{"formula": "GaN(10-10) with 1 ML of NH2 on Ga and 1 ML of H on N (1 ML = one per top-layer atom of that element)", "case": "C atom (in CH5GaN; bonded to 3 H and Ga) of the adsorbed product of the step N-GaMe2* + NH3 → N-GaMe(NH2)* + CH4 (earlier: GaMe3 binds at N-H and loses Me as CH4), areal coverage of 1.01 per square nanometer", "xc": "PBEsol ΔSCF on r²SCAN+rVV10 geometries", "remark": "its lab check passed, but had no case like this; the product may have lower forms", "EB(C 1s) (adsorbate-free surface E_vac = 0, calibrated to one experimental line) [eV]": 288.20}
{"formula": "β-Si3N4(0001) slab terminated by 6.0 NH2 and 6.0 NH per square nanometer of surface", "case": "C atom (in a molecule with no bond to the surface; bonded to 4 C; one of 2 alike) of intact adsorbed 2,2,6,6-tetramethyl-3,5-heptanedione (enol), areal coverage of 0.67 per square nanometer", "xc": "HSE06 ΔSCF on r²SCAN+rVV10 geometries", "remark": "its lab check passed, but had no case like this", "EB(C 1s) (adsorbate-free surface E_vac = 0, calibrated to one experimental line) [eV]": 290.05}